DFT results

Task: estimate the DFT-HSE06 result for BaGeAs (P-6m2, No. 187).
Answer: calculated Eg 0.00 eV